When the (010) facet of F5InTi (Imm2) (film thickness 13.4 Å) is calculated with HSE12, the calculated VBM–CBM gap is 2.22 eV.